Computed values

According to GGA-PBEsol, mercuric sulfate [Pmn2$_{1}$, #31] has an enthalpy of formation of -1.09 eV per atom. When it is measured, the formation enthalpy is -707.5 kJ/mol, or -1.222 eV/atom (298 K).